First-principles data

When an In atom (bonded to 5 O; to 6 O without the defect; 2.51 Å from the defect) at an O vacancy holding two H (charge 0; as two H on metals; the missing O was bonded to 2 In, 1 Ga and 1 Zn; nearest metals Ga at 2.1 Å, In at 2.2 Å, Zn at 2.3 Å, In at 2.5 Å and Zn at 3.2 Å) in glassy InGaZnO4 is calculated with LAK on r2SCAN geometries (remark: such values missed their lab check, which had only other elements; a learned potential made the glass; the sign means little, as η is near 1), the C_Q(¹¹⁵In) is 289 MHz. We ran r2SCAN on an O atom (bonded to 1 In and 2 Ga; 2.73 Å from the defect) at an O vacancy holding one H (charge +1; as H on metal; the missing O was bonded to 1 In, 1 Ga and 2 Zn; nearest metals Zn at 1.9 Å, Ga at 1.9 Å, In at 2.2 Å, Zn at 2.4 Å and In at 3.4 Å) in amorphous oxide with a metal composition of In:Ga:Zn = 1:1:2 (remark: such values missed their lab check; a learned potential made the glass) and found that its C_Q(¹⁷O) is 4.89 MHz and its asymmetry parameter η of the electric field gradient tensor is 0.80. When the Σ33(441) symmetric tilt grain boundary with a [1-10] tilt axis in BCC Ta is calculated with PBEsol (remark: not checked against measurements; may depend on the cell's size), the work of separation, W_sep is 4.29 J/m2. When the Ga vacancy at the threading screw dislocation (TSD) with b = c in GaN (P63mc) (b = [0001], u = [0001], lowest-energy core of those found, linear defect density 1/(10.4 Å)) is calculated with HSE06 on r2SCAN geometries (remark: the same calculation in r2SCAN missed its lab check in Si), the Eb to the dislocation (Eb > 0 attractive), EF at midgap, q_core = +1, q_bulk = -1 is 6.86 eV, the binding energy to the dislocation in charge state +1 (positive = attractive) is 7.88 eV, the binding energy to the dislocation in charge state 0 (positive = attractive) is 6.77 eV and the binding energy to the dislocation in charge state -1 (positive = attractive) is 6.13 eV. When the band of the antisymmetric Si-O stretch of O bonded to two Si (one mode per cell) at the reacting site after the step O-SiH3* + H2O → O-SiH2(OH)* + H2 (earlier: SiH3(NiPr2) binds at O-H and loses NiPr2 as HNiPr2) on α-cristobalite SiO2(101) surface with 4.9 single silanol groups per nm² (1.6 nm² surface cell) is calculated with rev-vdW-DF2 (remark: the product may have lower forms), the d_avg of the bonds involved in the stretching mode is 1.626 Å. We ran r2SCAN+rVV10//rev-vdW-DF2 on cyclic CH2CH2CH2CH2CH adsorbed on the Ir(111) surface (remark: the same calculation in rev-vdW-DF2 missed its lab check) and found that its E_form using CH4 gas and H2 gas as references is 3.48 eV. We ran B2GP-PLYP-D3(BJ)//ωB97X-D3(BJ) on the gas-phase ion-pair formation e⁻ + YCl2(SMe) → YCl2⁺ + SMe⁻ + e⁻ (remark: not checked against measurements) and found that its thermochemical threshold Eth(0 K) is 8.62 eV. We ran ωB97M-V//ωB97X-D3(BJ) on the metathesis reaction In(CH3)3 + Si2H6 → InH(CH3)2 + CH3SiH2SiH3 in the gas phase and found that its Eckart tunnelling correction κ for the highest-energy TS at 100 °C is 1.1, its Eckart tunnelling correction κ for the highest-energy TS at 200 °C is 1.1, its Eckart tunnelling correction κ for the highest-energy TS at 300 °C is 1 and its Eckart tunnelling correction κ for the highest-energy TS at 400 °C is 1.